AlIr5 (Cmmm) / r2SCAN / absorptive part of the interband relative permittivity at 3 eV 22 / absorptive part of the interband relative permittivity at 5 eV 8.6
HgGaAlS4 (I-4) / r2SCAN / E_hull 2 meV per atom / E_coh 3.50 eV atom⁻¹ / mass per unit volume 4.42 g/cm³ / formation energy per atom including spin-orbit coupling -0.834 eV atom⁻¹
Sc4MgIr3 (R-3m) / r2SCAN / real dielectric function ε1(633 nm) -7.0 / imaginary permittivity ε″ at 633 nm 19
LaPdCuGa2 (P4/nmm) / r2SCAN / ⟨q_Bader⟩(La) 1.58 e / ⟨q_Bader⟩(Pd) -1.09 e / ⟨q_Bader⟩(Cu) -0.45 e / ⟨q_Bader⟩(Ga) -0.02 e